We ran r2SCAN on Ga7AlO12 (space group P-1) and found that its hydrostatic pressure coefficient of the energy gap is 43.8 meV/GPa, its computed volume deformation potential of the band gap a_V is -8.06 eV and its incompressibility K is 184 GPa. We ran r2SCAN on Mn1 Sb2 Yb1 (space group No. 129) and found that its C11 is 99.6 GPa, its C12 is 35.8 GPa, its C13 is 22.6 GPa, its C33 is 64.6 GPa, its C44 is 31.5 GPa and its C66 is 44.9 GPa. We ran r2SCAN on Dy3 Os1 (space group No. 62) (remark: metallic, and in good metals electrons carry most of the heat) and found that its bulk-to-shear modulus ratio is 2.21, its speed of sound (longitudinal) is 3.21 km s⁻¹, its transverse speed of sound is 1.71 km s⁻¹, its v_m is 1.91 km s⁻¹, its Debye characteristic temperature is 191 K and its κ_min is 0.42 W m⁻¹ K⁻¹. When Cs3PuO4(OH)2·3H2O (space group C2/c) is calculated with r2SCAN, the C11 is 45.5 GPa, the C12 is 18.8 GPa, the C13 is 15.4 GPa, the C22 is 40.5 GPa, the C23 is 17.4 GPa and the C33 is 47.5 GPa. We ran r2SCAN+U on Mg2 Ni1 O4 (space group No. 74) and found that its conduction-band effective mass is 1.10 m0. We ran HSE06 on In1 Na1 Po2 (space group No. 140) and found that its computed min. direct gap is 0.97 eV, its computed band gap in the presence of spin-orbit coupling is 0.29 eV and its computed SOC-corrected minimum direct gap is 0.38 eV. When C₁₆H₁₆BeN₂O₃ (space group No. 2) is calculated with r2SCAN+rVV10, the effective electron mass at 13° to the [11̄0] direction is 3.5 m0, the effective electron mass at 15° to the [101̄] direction is 4.1 m0 and the effective electron mass at 23° to the [111] direction is 7.1 m0. We ran r2SCAN + SOC on RbBi2Br7 (space group P-1) and found that its r2SCAN band gap with spin-orbit coupling is 2.42 eV. When Co1 Hf3 Ni2 (space group No. 123) is calculated with r2SCAN, the average Bader charge of Hf is 1.38 e, the average Bader charge of Co is -1.33 e and the average Bader charge of Ni is -1.41 e. When SrSiN2 (space group I-42d) is calculated with r2SCAN + SOC, the spin-splitting energy ΔE (VB) is 0.00 meV and the conduction-band spin splitting is 1 meV. We ran r2SCAN+U on Y2NiPdO6 (space group P21/c) and found that its computed min. direct gap is 1.90 eV. When Ba3 Hf2 S7 (space group No. 65) is calculated with r2SCAN+rVV10, the barium 5p occupation number per atom is 6.0, the occupied Ba 5p band center relative to the valence band maximum is -12.77 eV, the hafnium 5d occupation number per atom is 2.8, the sulfur 3p occupation number per atom is 5.0 and the occupied S 3p band center relative to the valence band maximum is -2.17 eV. When Fe2 Pt9 Sc1 (space group No. 123) is calculated with r2SCAN, the average Bader volume of Sc is 9.0 Å^3, the average Bader volume of Fe is 9.6 Å^3 and the average Bader volume of Pt is 16.9 Å^3. We ran r2SCAN on Al3 Sb3 Y10 (space group No. 189) and found that its bulk elastic modulus is 64 GPa. We ran r2SCAN on Ga1 Mn1 Rh1 Zn1 (space group No. 216) and found that its net magnetic moment μ is 0.9 μ_B/atom. When Bi2 Pd2 Sr1 (space group No. 11) is calculated with r2SCAN+rVV10, the unscreened Drude ħω_p is 3.98 eV, the smallest principal Drude plasma energy ħω_p is 2.83 eV, the position of the lowest plasmon resonance is 10.91 eV, the −ε′/ε″ (633 nm) is 0.57, the solar absorptance α_s (opaque) is 41 % and the T_lum (film thickness 10 nm) is 49 %. When Cl6 Na1 Nb1 (space group No. 14) is calculated with r2SCAN+rVV10, the average Bader charge of Na is 0.89 e, the average Bader charge of Nb is 2.45 e and the average Bader charge of Cl is -0.56 e. When Ga8 In2 Zn1 (space group No. 123) is calculated with r2SCAN, the average Bader charge of Zn is -0.09 e, the average Bader charge of In is 0.24 e and the average Bader charge of Ga is -0.05 e. When ordered SrMg₁.₅Zn₀.₅ (space group No. 166) is calculated with r2SCAN, the unscreened Drude ħω_p is 4.52 eV, the position of the lowest plasmon resonance is 9.93 eV, the −ε′/ε″ (633 nm) is 2.0, the solar absorptance α_s (opaque) is 25 %, the T_lum (film thickness 10 nm) is 48 % and the width of the hyperbolic region is 0.00 eV. When Ga1 Ta1 Y1 (space group No. 129) is calculated with r2SCAN, the volume per atom is 22 A^3/atom. When At2 Fe1 (space group No. 72) is calculated with r2SCAN+rVV10, the computed energy gap is 1.1 eV. When CaZnAs (space group C2/m) is calculated with r2SCAN shifted to the HSE06 gap, the computed onset–gap separation (E_onset − E_gap) is 0.64 eV, the optical absorption edge at 10 μm⁻¹ (direct transitions only) is 2.06 eV, the absorption coefficient at 589 nm from direct transitions is 12 per μm and the theoretical maximum power conversion efficiency of a 0.5 μm thick solar cell from direct absorption is 14.9 %. When Np2BrCl5 (space group Pm) is calculated with r2SCAN+U, the computed min. direct gap is 2.68 eV and the computed band gap in the presence of spin-orbit coupling is 2.44 eV. When Au2 In3 Sc3 (space group No. 189) is calculated with r2SCAN, the bulk elastic modulus is 90 GPa.